transition-state theory with Eckart tunneling on PW6B95-D3(BJ)//ωB97X-D3(BJ) gives the protolysis reaction Sn(CH3)4(g) + CH3C(O)OH(g) → Sn(CH3C(O)O)(CH3)3(g) + CH4(g) (remark: the same calculation in ωB97M-V missed its lab check on rates) a log10 of the rate constant in cm³ molecule⁻¹ s⁻¹ (100 °C, high-pressure limit) of -28.7, a log10 of the rate constant in cm³ molecule⁻¹ s⁻¹ (200 °C, high-pressure limit) of -25.7, a log10 of the rate constant in cm³ molecule⁻¹ s⁻¹ (300 °C, high-pressure limit) of -23.7 and a log10 of the rate constant in cm³ molecule⁻¹ s⁻¹ (400 °C, high-pressure limit) of -22.3.
HSE predicts that a Si dangling bond (backed by three Si) with Al in place of the Si near the interface of SiO2 on Si0.75Ge0.25(001) strained to Si (0.8 Å into the Si0.75Ge0.25 from interface 2) (remark: one site in one model; shallow levels aren't counted) has a stable charge across the gap of Si0.75Ge0.25 of 0.00 e.
HSE06-D3(BJ) on r2SCAN+rVV10 geometries gives monolayer WSe2 on a polar monolayer of CuBiP2Se6 (2×2 on 1×1 cells, the polar layer strained to fit, the polar layer's dipole towards WSe2, which lies on its side with the Cu) (remark: not checked against measurements) an electrostatic potential step (vacuum above minus below) of 0.313 V.
r2SCAN ΔSCF on HSE06 geometries gives a Si atom (bonded to 4 C at 1.81 to 1.90 Å; bonded to the added C; 5.8 Å into the 4H-SiC from the interface at the Si face (0001) of 4H-SiC) at interstitial C (charge -2; 6.6 Å into the 4H-SiC from the interface at the Si face (0001) of 4H-SiC) in a stack of 4H-SiC with SiO2 films on its polar faces (remark: atoms' shifts narrowly missed their lab check; one small model of the interface; the frozen core made Si's shifts 12% too large in test molecules) a core-level Si 2p binding-energy shift (relative to the same atom without the defect) of -1.07 eV.
RPBE gives SnO2 (P42/mnm, No. 136) (rutile-type, (001)[010] shear, all other stress components relaxed) a true shear stress (at 38.5% shear strain) of 21.8 GPa.
GGA-PBEsol predicts that antipolar Pbca ZrO2 co-doped with 3.12% La on the cation sublattice and 1.56% H on the anion sublattice (fully relaxed, single Zr31LaO63H SQS) (remark: not checked against measurements) has a theoretical band gap (counting any defect levels) of 3.7 eV.
HSE predicts that a Cd_Si center in zinc-blende Si0.5Ge0.5 (an ordered alloy, charge 0, spin 1, about C3v symmetry, nucleus: Ge with 3 Si at 2.37 Å and 1 Cd at 2.50 Å, 4.21 Å from the atom with the most spin) (remark: the ground state is unsure; probably depends on the cell's size; rough, as it's sensitive to the k-mesh; the isotropic part lacks core polarization) has a principal ⁷³Ge hyperfine value (smallest in size) of 4.46 MHz, a principal ⁷³Ge hyperfine value (middle in size) of 4.46 MHz and a principal ⁷³Ge hyperfine value (largest in size) of 5.54 MHz.
optB88-vdW//rev-vdW-DF2 predicts that the reaction SiO* → O* + Si* on Si-terminated Mo3Si(110) precovered with 11.8 O per nm² (surface cell area 1.35 nm²) (remark: the same calculation in rev-vdW-DF2 missed its lab check on clean surfaces' barriers; the layer has a lower arrangement that the search missed; the barrier may be too high, as the path starts above the reactants' lowest state; the saddle has no imaginary mode on a rigid slab; the surface itself rearranges; the layer rearranges into a higher form than its reference, and a lower one may exist) has an energy of the transition state less that on the clean surface, both relative to the gas of 1.05 eV.
HSE predicts that near-interface oxygen vacancy in a-HfO2/a-Al2O3 (4.1 Å deep in the a-Al2O3 layer measured from interface 1, bonded to 3 Al) (remark: one site in one model; a metastable level; not converged with the cell's size; this method missed its lab check) has a transition level above valence band of amorphous HfO2 (+1/0) of 3.70 eV, a transition level below conduction band of amorphous HfO2 (+1/0) of 1.86 eV, a transition level above valence band of amorphous Al2O3 (+1/0) of 3.69 eV and a transition level below conduction band of amorphous Al2O3 (+1/0) of 1.75 eV.
GGA-PBEsol gives the band of the twist of SiH2 bonded to Cl and Ge (one mode per cell) at the reacting site after the step SiH2Cl2(g) → SiH2Cl* + Cl* (at two bonded surface atoms (bare Si and bare Ge)) on otherwise H-terminated Si(110) (cell area 1.3 nm²) (remark: not checked against measurements; the product may have lower forms; rough, from few k-points) an infrared intensity (per cell, summed over both in-plane directions) of 15 km/mol.
PBEsol + Landauer transport predicts that the bcc Mo Σ7(321)[-111] symmetric tilt GB with Mn solute (solute in place of Mo, solute density per area 2.69 nm⁻²) (remark: the same calculation in r2SCAN missed its lab check on pure metals' clean boundaries; the solute changed the boundary's structure; the functionals differ widely on the added resistance; what a magnetic solute adds depends strongly on the functional; the functionals differ on the solute's moment; may not be converged) has a specific resistance of one spin channel alone (spin up) of 1.58 fΩ m² and a specific resistance of one spin channel alone (spin down) of 1.50 fΩ m².
r2SCAN+rVV10 predicts that a C atom (in C5HF6O2; bonded to 3 F and C; C-F 1.34 to 1.35 Å, C-C 1.51 Å) of reacted hexafluoroacetylacetone (enol) (split into C5HF6O2 (on Hf and O) and H (on O)) on clean m-HfO2(001) (surface concentration Γ = 0.95 nm⁻²) (remark: the surface is metastable, as it has a lower form; other products may be lower) has a height above the adsorbate-free surface's top heavy atom of 3.3 Å.
HSE06 on r2SCAN geometries predicts that an In atom (bonded to 6 O; 2.85 Å from the defect) at interstitial H (charge -1; as a hydroxyl; nearest metals Ga at 2.3 Å, Zn at 2.6 Å, In at 2.7 Å, Ga at 2.8 Å and In at 2.8 Å) in amorphous 3:1:2 indium-gallium-zinc oxide (remark: such values missed their lab check, which had only other elements; a learned potential made the glass; it may ionize in a larger cell; metals trap two of the electrons, and in HSE06 such forms are almost never as stable as charge +1) has a quadrupole coupling C_Q of ¹¹⁵In of -122 MHz.
r²SCAN predicts that an Ag_Si center in low quartz (SiO2) (total magnetic moment 2 μB for q = +1 and 1 μB for q = 0) (remark: the same atoms are lower as another defect; one charge would lose its carrier to a band; from an extrapolated curve; such values missed their lab check) has a relaxation energy (charge +1, from the geometry of charge 0) of 0.50 eV and a Huang Rhys factor (charge +1, from the geometry of charge 0) of 16.
r2SCAN on HSE06 geometries predicts that an O_As-Si_Ga pair in zinc-blende GaAs (F-43m, No. 216) (charge +1, spin 1/2, about C1 symmetry, nucleus: Ga with 4 As at 2.45 to 2.47 Å, 4.09 Å from the atom with the most spin) (remark: this charge is never the stable one; the isotropic part lacks core polarization; in a test radical the isotropic part was over 25% off the all-electron value) has an isotropic ⁶⁹Ga hyperfine coupling a of 106 MHz and an axial ⁶⁹Ga hyperfine coupling b (A∥ = a + 2b) of 5.06 MHz.
ωB97X-D3(BJ) predicts that the homogeneous gas reaction in which Pt(CH3)2(CO) oxidatively adds HI to afford PtH(CH3)2I(CO) (remark: a species has a lower, rearranged form) has a reaction entropy at 298 K and 1 bar of -145.4 J/(mol K) and a zero-point contribution to the reaction enthalpy of 13.6 kJ/mol.